Va_Ni (q = 0) in MnP-type nickel monosilicide (Ni-rich case, periodic cell with 32 atoms) was studied in PET-OMat-S (machine-learned potential), where its formation enthalpy equals 1.92 eV. Within PBE, Va_In (q = 0) in Sc₂InN₃ (space group C2/m) (36-atom host supercell, chemical potentials taken from the elemental phases) (remark: doubtful: it includes the strain energy of another functional's geometry) is found to have a formation enthalpy of 4.03 eV. Va_Ge (q = 0) (site 1 of 2) in SnGe₂SiO₈ (space group Cmm2) (24-atom host supercell, chemical potentials taken from the elemental phases) was studied in PBE, where its formation enthalpy equals 9.91 eV. Alᵢ (q = 0) in α-yttrium trialuminide (Al-rich case, periodic cell with 24 atoms) was studied in PBEsol, where its formation enthalpy equals 3.69 eV. Hᵢ (q = 0) in Ge₂STe (space group Cm) (36-atom host supercell, chemical potentials taken from the elemental phases) was studied in PBE, where its formation enthalpy equals 1.24 eV. Within MACE-MPA-0 (machine-learned potential), Va_Ga (q = 0) in In₂GaP₃ (space group P3m1) (24-atom host supercell, chemical potentials taken from the elemental phases) is found to have a formation enthalpy of 2.92 eV. Va_Hf (q = 0) (site 2 of 2) in Hf₃ZrO₈ (space group P4̄2m) (24-atom host supercell, chemical potentials taken from the elemental phases) was studied in PBEsol, where its formation enthalpy equals 16.72 eV. Within rev-vdW-DF2, Ge_Te (q = 0) (next to 6 Ge) in Sc₂Ge₂Te₅ (space group P3̄m1) (36-atom host supercell, chemical potentials taken from the elemental phases) (remark: doubtful) is found to have a formation enthalpy of 1.20 eV. Within LDA, a neutral O vacancy (site 4 of 4) in HfSnGe2O8 (space group Cmm2) (24-atom cell, from the pure elements) (remark: doubtful: it includes the strain energy of another functional's geometry) is found to have a formation enthalpy of 4.66 eV. Ruᵢ (q = 0) in hcp ruthenium metal (space group P6₃/mmc) (36-atom host supercell, chemical potentials taken from the elemental phases) was studied in PBEsol, where its formation enthalpy equals 9.70 eV. Va_Co (q = 0) in RuCo₃Si₄ (space group R3) (32-atom host supercell, chemical potentials taken from the elemental phases) was studied in PBEsol, where its formation enthalpy equals 1.32 eV. Va_Al (q = 0) in Y₂AlSi₂ (space group C2/m) (+1.5% biaxial (001) strain, 35-atom supercell, elemental reference states) was studied in r2SCAN (remark: doubtful: it includes the strain energy of another functional's geometry), where its formation enthalpy equals 1.94 eV. Within PBE, Hg_Zn (q = 0) in HgZn₂Sn₃P₆ (space group P4̄m2) (24-atom host supercell, chemical potentials taken from the elemental phases) is found to have a formation enthalpy of 1.04 eV. Within r2SCAN+rVV10, a neutral Ba vacancy in BaPbSO6 (space group F-43m) (36-atom cell, from the pure elements) (remark: doubtful: it includes the strain energy of another functional's geometry) is found to have a formation enthalpy of 8.40 eV. Within PBEsol, Hᵢ (q = 0) in HgZnSeSO₈ (space group Pm) (24-atom host supercell, chemical potentials taken from the elemental phases) is found to have a formation enthalpy of -0.20 eV. Within revPBE+D3(BJ), Va_Bi (q = 0) (site 2 of 5) in Bi₅SbTe₆ (space group P3m1) (36-atom host supercell, chemical potentials taken from the elemental phases) (remark: doubtful: it includes the strain energy of another functional's geometry) is found to have a formation enthalpy of 2.17 eV.